DFT results

[BEEF-vdW on rescaled rev-vdW-DF2 geometries] one palladium atom incorporated in delta-phase Ni₂Si at the silicon lattice site 0.6 Å below the (100) surface terminated by nickel, axes b < a < c (remark: the same calculation in rev-vdW-DF2 missed its lab check on pure metals): energy change on moving the impurity to this site from an equivalent site 3.5 Å below the surface = -0.11 eV
[RPBE on rescaled rev-vdW-DF2 geometries] In_Al in NiAl(100) (Al-terminated, top-plane site) (remark: the same calculation in rev-vdW-DF2 missed its lab check on pure metals; run without spin, though it may be magnetic): energy change on moving the impurity to this site from an equivalent site 5.7 Å below the surface = -1.62 eV